Simulation summary

With r2SCAN+rVV10, we obtain for monoclinic C<sub>12</sub>H<sub>14</sub>Cl<sub>2</sub>N<sub>2</sub>Zn (C2/c) a nitrogen 2p occupation number per atom of 4.1, an occupied N 2p band center relative to the valence band maximum of -6.10 eV, a hydrogen 1s occupation number per atom of 0.6, an occupied H 1s band center relative to the valence band maximum of -5.87 eV, a zinc 3d occupation number per atom of 10 and an occupied Zn 3d band center relative to the valence band maximum of -5.56 eV.

With DFT-r2SCAN, we obtain for NaSc(HPO4)2 (Cc) a scandium 3d occupation number per atom of 1.1, an occupied Sc 3d band center relative to the valence band maximum of -3.27 eV, a hydrogen 1s occupation number per atom of 0.4, an occupied H 1s band center relative to the valence band maximum of -7.29 eV, a phosphorus 3p occupation number per atom of 1.1 and an occupied P 3p band center relative to the valence band maximum of -4.92 eV.

Calculations on cubic BAs (F-43m) with DFT-r2SCAN yield a boron 2p occupation number per atom of 2.6, an arsenic 4s occupation number per atom of 1.3, an occupied As 4s band center relative to the valence band maximum of -12.40 eV, an arsenic 4p occupation number per atom of 3.1 and an occupied As 4p band center relative to the valence band maximum of -4.95 eV.

Calculations on triclinic C<sub>36</sub>H<sub>30</sub>As<sub>2</sub>N<sub>2</sub>O<sub>4</sub>Pd (P-1) with r2SCAN+rVV10 yield an oxygen 2p occupation number per atom of 4.4 and an occupied O 2p band center relative to the valence band maximum of -3.41 eV.

Calculations on tetragonal Pt<sub>6</sub>La<sub>2</sub>P<sub>3</sub> (I4<sub>1</sub>/amd) with DFT-r2SCAN yield a lanthanum 5d occupation number per atom of 2.1, a mean energy of the filled lanthanum 5d states measured from the Fermi level of -3.60 eV, a lanthanum 4f occupation number per atom of 0.2, a mean energy of the filled lanthanum 4f states measured from the Fermi level of -2.50 eV, a platinum 5d occupation number per atom of 8.9 and a mean energy of the filled platinum 5d states measured from the Fermi level of -3.72 eV.

Calculations on YCrO4 (I41/a) with r2SCAN+U yield an yttrium 4d occupation number per atom of 1.1, an occupied Y 4d band center relative to the valence band maximum of -4.39 eV, a chromium 3d occupation number per atom of 3.9, an occupied Cr 3d band center relative to the valence band maximum of -4.62 eV, an oxygen 2p occupation number per atom of 4.8 and an occupied O 2p band center relative to the valence band maximum of -3.70 eV.

Calculations on tetragonal Sn<sub>3</sub>Y<sub>4</sub>La<sub>2</sub>O<sub>2</sub> (I4/mmm) with DFT-r2SCAN yield a lanthanum 5d occupation number per atom of 1.9, a mean energy of the filled lanthanum 5d states measured from the Fermi level of -2.01 eV, a lanthanum 4f occupation number per atom of 0.1, a mean energy of the filled lanthanum 4f states measured from the Fermi level of -1.68 eV, an yttrium 4d occupation number per atom of 1.8 and a mean energy of the filled yttrium 4d states measured from the Fermi level of -2.88 eV.

With DFT-r2SCAN, we obtain for orthorhombic Zr<sub>2</sub>B<sub>3</sub> (Cmcm) a zirconium 4d occupation number per atom of 2.9, a mean energy of the filled zirconium 4d states measured from the Fermi level of -2.53 eV, a boron 2p occupation number per atom of 2.5 and a mean energy of the filled boron 2p states measured from the Fermi level of -3.87 eV.

With DFT-r2SCAN, we obtain for BaMn2Ga9 (P6/mmm) a gallium 4p occupation number per atom of 2.1 and a mean energy of the filled gallium 4p states measured from the Fermi level of -3.48 eV.

With r2SCAN+U, we obtain for BaLa3Mn4O10 (Cc) a barium 5p occupation number per atom of 5.9, an occupied Ba 5p band center relative to the valence band maximum of -12.44 eV, a lanthanum 5d occupation number per atom of 1.2, an occupied La 5d band center relative to the valence band maximum of -4.37 eV, a lanthanum 4f occupation number per atom of 0.2 and an occupied La 4f band center relative to the valence band maximum of -3.44 eV.

Calculations on trigonal Ni<sub>2</sub>YLaGe<sub>2</sub> (P-3m1) with DFT-r2SCAN yield a nickel 3d occupation number per atom of 8.9, a mean energy of the filled nickel 3d states measured from the Fermi level of -1.71 eV, a germanium 4s occupation number per atom of 1.4, a mean energy of the filled germanium 4s states measured from the Fermi level of -8.66 eV, a germanium 4p occupation number per atom of 3.2 and a mean energy of the filled germanium 4p states measured from the Fermi level of -2.47 eV.

Calculations on tetragonal GaNi<sub>4</sub>Y<sub>2</sub>Si<sub>3</sub> (P-4m2) with DFT-r2SCAN yield a gallium 4p occupation number per atom of 2.4, a mean energy of the filled gallium 4p states measured from the Fermi level of -3.67 eV, a silicon 3p occupation number per atom of 3.1 and a mean energy of the filled silicon 3p states measured from the Fermi level of -3.50 eV.

Calculations on ScPd2In3 (Pmc21) with DFT-r2SCAN yield a scandium 3d occupation number per atom of 1.7, a mean energy of the filled scandium 3d states measured from the Fermi level of -2.16 eV, a palladium 4d occupation number per atom of 9.3, a mean energy of the filled palladium 4d states measured from the Fermi level of -3.61 eV, an indium 5s occupation number per atom of 1.1 and a mean energy of the filled indium 5s states measured from the Fermi level of -5.95 eV.

Calculations on orthorhombic La<sub>3</sub>GeTe<sub>2</sub> (Immm) with r2SCAN+rVV10 yield a lanthanum 5d occupation number per atom of 2.1, a lanthanum 4f occupation number per atom of 0.2, a mean energy of the filled lanthanum 4f states measured from the Fermi level of -2.01 eV, a germanium 4s occupation number per atom of 1.4, a mean energy of the filled germanium 4s states measured from the Fermi level of -7.70 eV and a germanium 4p occupation number per atom of 3.1.

Calculations on Tl3IF2 (P21/m) with r2SCAN+rVV10 yield a fluorine 2p occupation number per atom of 5.6 and an occupied F 2p band center relative to the valence band maximum of -3.56 eV.

Calculations on KF2 (C2) with DFT-r2SCAN yield a potassium 3p occupation number per atom of 6.0, an occupied K 3p band center relative to the valence band maximum of -9.21 eV, a fluorine 2p occupation number per atom of 5.4 and an occupied F 2p band center relative to the valence band maximum of -1.02 eV.

Calculations on orthorhombic Mo<sub>3</sub>V<sub>2</sub>Ti<sub>3</sub> (Immm) with DFT-r2SCAN yield a titanium 3d occupation number per atom of 2.8, a mean energy of the filled titanium 3d states measured from the Fermi level of -1.47 eV, a vanadium 3d occupation number per atom of 3.9, a mean energy of the filled vanadium 3d states measured from the Fermi level of -1.47 eV, a molybdenum 4d occupation number per atom of 5.5 and a mean energy of the filled molybdenum 4d states measured from the Fermi level of -1.86 eV.

With DFT-r2SCAN, we obtain for Cd7(HPO4)2(PO4)2(SeO3)2 (P21/c) a selenium 4p occupation number per atom of 2.1, an occupied Se 4p band center relative to the valence band maximum of -4.74 eV, an oxygen 2p occupation number per atom of 5.1 and an occupied O 2p band center relative to the valence band maximum of -2.90 eV.

With DFT-r2SCAN, we obtain for rhombohedral AmTh<sub>3</sub>O<sub>8</sub> (R-3m) a thorium 6d occupation number per atom of 1.3, an occupied Th 6d band center relative to the valence band maximum of -3.76 eV, a thorium 5f occupation number per atom of 0.6, an occupied Th 5f band center relative to the valence band maximum of -2.45 eV, an americium 6d occupation number per atom of 1.3 and an occupied Am 6d band center relative to the valence band maximum of -3.59 eV.

Calculations on tetragonal ZnZr<sub>4</sub>Sb (P4/mcc) with DFT-r2SCAN yield an antimony 5p occupation number per atom of 3.5 and a mean energy of the filled antimony 5p states measured from the Fermi level of -3.94 eV.

Calculations on monoclinic Ag<sub>2</sub>CuSc<sub>8</sub> (C2/m) with DFT-r2SCAN yield a scandium 3d occupation number per atom of 1.9, a mean energy of the filled scandium 3d states measured from the Fermi level of -1.09 eV, a copper 3d occupation number per atom of 9.7, a mean energy of the filled copper 3d states measured from the Fermi level of -3.32 eV, a silver 4d occupation number per atom of 9.7 and a mean energy of the filled silver 4d states measured from the Fermi level of -5.45 eV.

Calculations on triclinic C<sub>11</sub>H<sub>16</sub>N<sub>6</sub>O<sub>6</sub> (P-1) with r2SCAN+rVV10 yield a carbon 2p occupation number per atom of 2.4, an occupied C 2p band center relative to the valence band maximum of -4.98 eV, a hydrogen 1s occupation number per atom of 0.5, an occupied H 1s band center relative to the valence band maximum of -6.65 eV, an oxygen 2p occupation number per atom of 4.8 and an occupied O 2p band center relative to the valence band maximum of -3.31 eV.

With r2SCAN+U, we obtain for rhombohedral CoLaO<sub>3</sub> an oxygen 2p occupation number per atom of 4.9 and an occupied O 2p band center relative to the valence band maximum of -2.41 eV.

Calculations on tetragonal Ir<sub>2</sub>YbSi<sub>2</sub> (I4/mmm) with DFT-r2SCAN yield a silicon 3p occupation number per atom of 2.8 and a mean energy of the filled silicon 3p states measured from the Fermi level of -4.57 eV.